| formula | space group | system | theory | remark | result |
|---|---|---|---|---|---|
| hydrogen diffusion along the Σ5 (310)[001] symmetric tilt grain boundary in fcc iridium | - | - | r²SCAN | this method missed its lab check | E_m of interstitial H along [001] 0.27 eV; E_m of interstitial H along [1-30] 0.09 eV |
| aminated monoclinic HfO2(001) with 3.8 × 10¹⁴ cm⁻² bridging NH2 and 3.8 × 10¹⁴ cm⁻² bridging OH | - | surface Hf atom (bonded to 5 O and N, and to C of the adsorbate; 1.3 Å below the adsorbate-free surface's top heavy atom) beside intact adsorbed CO, coverage 0.95 per nm² | r2SCAN ΔSCF on r2SCAN+rVV10 geometries | its lab check passed, but had no case like this; the surface is metastable, as it has a lower form; its calibration, in a metal, may not carry over; less sure for a transition metal in a compound | E_B(Hf 4f7/2) (adsorbate-free surface E_vac = 0, calibrated to one experimental line) 20.63 eV |
| Mo | No. 229 | (100) cleavage through a layer of substitutional Cr on Mo sites, 2.52 Cr per nm² or 1 per 4 primitive cells of the plane, neutral cell, cut between atomic planes 1.58 Å apart | RPBE on rescaled r2SCAN geometries | not checked against measurements; may be of another magnetic state | relaxed W_sep (total for the two surfaces) 5.76 J/m² |
| otherwise bare GaAs(110) | - | reaction C(CH3)3* → H* + CH2C(CH3)2(g) (β-hydride elimination; the group's β H atom goes to the Ga atom that bore the alkyl) at two bonded surface atoms (Ga-C(CH3)3 and bare As), 1.35 nm² cell | RPBE//r2SCAN+rVV10 | not checked against measurements; the surface rearranged as it relaxed | net reaction energy to the desorbed, separated products 0.24 eV; E_rxn, adsorbed final state, no desorption 0.47 eV; E_des (product) -0.23 eV |
| dissociation of adsorbed MoBr into adsorbed Mo and Br on Si-terminated Mo3Si(110) precovered with 14.8 Si per nm² | - | 1.35 nm² cell | optB88-vdW//rev-vdW-DF2 | the same calculation in rev-vdW-DF2 missed its lab check on clean surfaces' barriers; the layer has a lower arrangement that the search missed; the surface itself rearranges; the layer rearranges into a higher form than its reference, and a lower one may exist | difference in gas-referenced transition-state energy between the covered and clean surfaces (covered − clean) -0.43 eV |
| amorphous oxide of In and Zn in the atomic ratio 5:1 | - | In atom (bonded to 5 O; 3.41 Å from the defect) at interstitial H (charge -1; as H on metal; nearest metals Zn at 1.8 Å, In at 2.0 Å, In at 3.3 Å, In at 3.3 Å and In at 3.4 Å) | r²SCAN | not checked against measurements; a learned potential made the glass; usually not the lowest form at this charge; without the cell's charged background, about 0.2 eV higher per unit of positive charge; with the core hole its sign may differ | initial-state ΔBE(In 1s) vs. the In mean in the defect-free film 0.38 eV; initial-state contribution to the In 1s binding energy shift, referenced to the same atom with no defect present -0.05 eV |
| α-quartz SiO2 | - | S substituting for O adjacent to Mg substituting for Si, charge -1, spin 1/2, about C1 symmetry, nucleus: O with 2 Si at 1.61 to 1.62 Å, 3.17 Å from the atom with the most spin | r2SCAN on HSE06 geometries | - | C_Q(¹⁷O) -5.28 MHz; Voronoi spin population of the atom 0.024 electrons |
| Mo2C | No. 60 | vacancy-assisted Zr migration, on Mo's site, paired with a vacancy of Mo, axes a < c < b | RPBE on r2SCAN geometries | not checked against measurements; activation energies built on it missed their lab check | migration energy in the (010) plane 2.59 eV; upper bound on the 3D migration barrier 2.64 eV; highest saddle-point energy for solute jumps, relative to the most stable solute–vacancy pair 1.66 eV |
| In-Ga-Zn oxide (amorphous, 1:3:2 metal atomic ratio) | - | Zn atom (with a share of the trapped electrons; neighbours O at 1.94 and 1.97 Å; nearest metal Ga at 2.49 Å; 1.16 Å from the defect) at an O vacancy with one H 3.6 Å away (charge -1; as H on metal; the missing O was bonded to 1 Ga and 3 Zn; the metals nearest to the vacant site are Zn at 1.2 Å, Ga at 1.6 Å, Zn at 2.4 Å, Ga at 3.0 Å and Ga at 3.5 Å) | r²SCAN | such values missed their lab check; a learned potential made the glass; metals trap two of the electrons, and in HSE06 such forms are almost never as stable as charge +1 | ⁶⁷Zn NQCC (C_Q) 42.4 MHz; EFG asymmetry parameter η 0.40 |
| 4H-SiC | P63mc | As on Si's site next to a vacancy of Si, 4H polytype, charge -3, on the Si site with 4 C at 1.88 to 1.89 Å and the Si site with 4 C at 1.89 to 1.90 Å | r²SCAN | such values missed their lab check | initial-state Si 2p core-level shift (CLS) in binding energy vs. pristine bulk, mean over 2 atoms 3.4 Å from the defect centre -1.54 eV; initial-state C 1s core-level binding energy shift relative to the pristine crystal for an atom 3.4 Å from the defect center -2.71 eV; mean Si 2p BE shift vs. defect-free bulk in the initial-state approximation (2 atoms 4.0 Å from the defect centre, lower-valued of 2 groups at this distance) -1.52 eV; Si 2p BE shift vs. defect-free bulk in the initial-state approximation (single atom 4.0 Å from the defect centre, higher-valued of 2 environments at this distance) -1.46 eV; initial-state Si 2p core-level binding energy shift relative to the pristine crystal for an atom 4.5 Å from the defect center -1.45 eV |
| am-Ga2O3 | - | O atom (bonded to 3 Ga; 3.14 Å from the defect) at interstitial H (charge +1; as a hydroxyl; nearest metals Ga at 2.3 Å, Ga at 2.6 Å, Ga at 2.7 Å, Ga at 2.7 Å and Ga at 2.9 Å) | HSE06 on r2SCAN geometries | such values missed their lab check; a learned potential made the glass | nuclear quadrupole coupling constant C_Q of ¹⁷O 5.19 MHz |
| amorphous oxide of In and Zn in the atomic ratio 1:2 | - | In atom (bonded to 6 O at 2.05 to 2.27 Å), defect-free, quenched sample 6 | r2SCAN with semicore states | such values missed their lab check, which had only other elements; a learned potential made the glass | ¹¹⁵In quadrupolar coupling constant C_Q 174 MHz |
| bulk AlAs (F-43m) in which Te substitutes for 6.25% of the As (N_Te = 1.4×10²¹ cm⁻³) | - | periodic array of neutral dopants, at the undoped r2SCAN lattice, no spin-orbit coupling | HSE06 on r2SCAN geometries | this method missed its lab check | E_F − E_V 2.536 eV; electron optical effective mass 0.414 m_0; bare free-carrier plasmon energy 2.13 eV |
| amorphous InGaZnO4 with 6.9 OH per nm² | - | those unreacted O-H bonds that were held in place (4 per cell) around the step O-H* + HfCl4 → O-HfCl3* + HCl, 1.2 nm² cell | finite-field PBEsol | not checked against measurements; one small patch, and a learned potential made the glass; each bond is taken as a local mode | pre-reaction IR intensity summed over their stretching modes, with the field perpendicular to the surface 63 km/mol |
| Si0.5Ge0.5 (100) (2x1, H termination, 1 H/dimer atom) | - | reaction Si-H* + SiH2(NEt2)2 → Si-SiH2(NEt2)* + HNEt2 (ligand exchange on a hydrogen-ended surface), 1.22 nm² cell | RPBE//r2SCAN+rVV10 | not checked against measurements; one random arrangement of the alloy | pre-reaction adsorption energy, negative when bound 0.49 eV; energy of the separated products relative to the separated reactants 0.27 eV |
| alpha-quartz GeO2 | P3121 | Al on Ge's site next to a vacancy of O, charge 0, spin 1/2, about C1 symmetry, nucleus: O with 2 Ge at 1.74 to 1.75 Å, 3.32 Å from the atom with the most spin | HSE06 | - | ¹⁷O A-tensor eigenvalue of smallest magnitude -6.43 MHz; principal component of A(¹⁷O) with the second-largest magnitude -6.45 MHz; ¹⁷O principal hyperfine coupling constant (largest in magnitude) -9.23 MHz; core correction A_1c to the ¹⁷O Fermi-contact hyperfine coupling 0.45 MHz |